DFT results

Within GFN1-xTB (tight binding), InB3N3P (Pmm2) (remark: doubtful: it relaxed to a cell whose proportions differ from the given one's by over 8%; without LO-TO splitting) is found to have an ω_max(Γ) of 1365 1/cm. Within DFT-PBEsol, hexagonal TiAl (P-6m2, #187) (under 12 GPa pressure) (remark: without LO-TO splitting) is found to have an ω_max(Γ) of 392 1/cm. MgZnO2 (P3m1) (+3% uniaxial strain along [0001]) was studied in DFT-PBEsol (remark: without LO-TO splitting), where its ω_max(Γ) equals 526 1/cm. cubic AgGa (Pm-3m, #221) (in the IrGa lattice) was studied in PET-MAD-S 1.6 (machine-learned potential) (remark: without LO-TO splitting), where its ω_max(Γ) equals 206 1/cm.